With DFT-r2SCAN, we obtain for AcLaS₄ (space group Cm) a hole conductivity effective mass (directional harmonic mean) of 0.715 m0.
Calculations on ordered Cd₀.₂₅Zn₀.₇₅Se₀.₅Te₀.₅ (space group Amm2) with DFT-r2SCAN yield a cell parameter a of 4.231 angstrom, a lattice constant b of 8.540 angstrom and a lattice constant c of 12.00 angstrom.
Calculations on AlBiS₂(110) (space group P2/c) (9.6 Å film) with TASK yield an electron affinity of 4.27 eV.
Calculations on ordered Mo₀.₅W₀.₅O₃ (space group P1) with DFT-PBEsol yield a ΔEf of -2.10 eV atom⁻¹.
Calculations on the (001) surface of AgCu4 (space group C2/m) (12.4 Å film) with MS1 (remark: doubtful) yield a density of states N(E) averaged over approximately EF ± 0.2 eV of 0.334 states/eV per atom.
With DFT (LDA), we obtain for a sulfur dopant on a phosphorus site in plutonium phosphide (PuP) (space group Fm3̄m) (1 in 16) a density of states N(E) averaged over approximately EF ± 0.4 eV of 2.923 states/eV per atom, a spin polarization ratio near the Fermi energy of 91.67 %, a net spin magnetic moment per cell of 77.98 μB and a maximum local spin moment of 4.468 μB.
Calculations on TiV14W12 (space group I4/mmm) with TM yield a density of states N(E) averaged over approximately EF ± 0.4 eV of 1.076 states/eV per atom.
With DFT-r2SCAN, we obtain for Lu substituting for Y in YCu2O4 (space group I41/a) (1 in 4) a density of states N(E) averaged over approximately EF ± 0.4 eV of 0.234 states/eV per atom, a spin polarization ratio near the Fermi energy of 88.67 %, a net spin magnetic moment per cell of 4 μB and a maximum local spin moment of 0.376 μB.
With DFT-PBEsol, we obtain for a neutral hydrogen interstitial in ZrTi₂VN₄ (space group F222) (32-atom cell) a largest host-atom relaxation distance of 0.310 angstrom.
With DFT-r2SCAN, we obtain for FrSeO₂F(010) (space group P2₁/m) (13.2 Å film) an electron affinity of 2.82 eV.
With optPBE-vdW, we obtain for a hafnium dopant on a calcium site in Ca₂In₈Sn (space group Cmmm) (1 in 6) (remark: doubtful: it includes the strain energy of another functional's geometry) an energy of substitution of 1.56 eV.
With DFT-PBEsol, we obtain for a (100) film of ScIn4N5 (about 7 Å thick ({310} on the underlying cubic axes), with Ga for the outermost In) a mean nearest-neighbor separation of 2.095 angstrom, a vertical height h between the lowest and highest atoms of 7.420 angstrom and a minimum distance d_min from a substitution site to any atom in the rest of the slab of 1.997 angstrom.
Calculations on a neutral silicon vacancy defect (next to 3 C and 1 Ge) in ordered Si₁.₅Ge₀.₅C (space group C222) (24-atom cell) with optB88-vdW (remark: doubtful: a label or description may not fit the structure that was computed) yield a density of states N(E) averaged over approximately EF ± 0.4 eV of 0.076 states/eV per atom.
With DFT (LDA), we obtain for a vanadium dopant on a zirconium site in Zr₃Zn₃N (space group Fd3̄m) (1 in 12) a density of states N(E) averaged over approximately EF ± 0.4 eV of 0.665 states/eV per atom.
Calculations on Tl2NiBr4 (space group P4/mmm) with DFT-HSE06 yield a V/N of 35.6 Å3/atom.
Calculations on IrCo₆Ni (space group P6̄m2) with DFT-r2SCAN yield a cell parameter a of 5.061 angstrom and a lattice constant c of 4.054 angstrom.
Calculations on an arsenic dopant on a sulfur site (site 3 of 4) in RbSbS₂ (space group P1̄) (1 in 16) with DFT-r2SCAN yield a net spin magnetic moment per cell of 1 μB and a maximum local spin moment of 0.450 μB.
With optPBE-vdW, we obtain for a hafnium dopant on a tantalum site in TaNb₂Ge₆ (space group C222) (1 in 4) (remark: doubtful: it includes the strain energy of another functional's geometry) an energy of substitution of -0.76 eV.
Calculations on the (11-20) surface of HgZn4SeTe4 (space group R3m) (8.6 Å film) with TM yield an ionization potential of 5.28 eV.
With DFT-r2SCAN, we obtain for niobium diphosphide (NbP₂) (space group C2/m) a V/N of 16.0 Å3/atom.
Calculations on Ba₂H₃I(112̄0) (space group P3̄m1) (8.9 Å film) with DFT-HSE06 yield a separation of the film's two opposite outermost atomic planes of 7.128 angstrom and a shortest interatomic distance d_min of 2.494 angstrom.
Calculations on an arsenic dopant on a selenium site in Cs₂CaSe₂ (space group C2/c) (1 in 12) with DFT-HSE06 yield a computed width of the largest electronic gap close to EF of 1.396 eV, a computed occupied-unoccupied gap of 1.396 eV and a net spin magnetic moment per cell of 1 μB.
Calculations on ordered Ga₀.₂Al₀.₈N (space group I4/m) with DFT-PBEsol yield a me* of 0.44 m0.
With DFT-r2SCAN, we obtain for neutral antisite carbon on the chlorine sublattice in a sheet of CoC₄N₂H₄Cl₂ (26-atom cell, from the pure elements) (remark: doubtful) a formation energy of 4.90 eV.
With DFT-PBEsol, we obtain for a niobium dopant on a silicon site in beta-trisilicon tetranitride (1 in 18) a net spin magnetic moment per cell of 1 μB.
Calculations on a phosphorus dopant on a carbon site (site 3 of 3) in Sn₃Si₄C₃ (space group P1) (1 in 9) with PET-OMAD-S (machine-learned potential) yield an energy of substitution of -0.86 eV.
Calculations on HfTiNbPd(110) (space group P4mm) (11.5 Å film) with DFT-HSE06 yield a computed band gap of 0.00 eV.
With DFT-r2SCAN, we obtain for AgNi2Pd2Sn (space group Imm2) a ρ_calc of 10.16 g/cm3, a mean nearest-neighbor separation of 2.566 angstrom, a cell parameter a of 4.798 angstrom, a lattice constant b of 5.513 angstrom, a lattice constant c of 6.881 angstrom and an average bond length from Ni to its 6 closest atoms of 2.473 angstrom.
Calculations on Y₃PSb₂ (space group I4/mmm) with DFT-HSE06 yield a computed band gap of 0.00 eV.
Calculations on Sc₅SnTe₅(100) (space group C2/m) (6.1 Å film) with DFT-PBEsol yield a density of states N(E) averaged over approximately EF ± 0.2 eV of 0.625 states/eV per atom.
Calculations on the (10-10) surface of Ba2LaAg6 (space group P6/mmm) (7.2 Å film) with DFT-r2SCAN (remark: doubtful) yield a density of states N(E) averaged over approximately EF ± 0.2 eV of 0.661 states/eV per atom.
Calculations on Ag₂HgSiS₃Se(010) (space group Cm) (3.9 Å film) with DFT-HSE06 yield an electron affinity of 4.54 eV.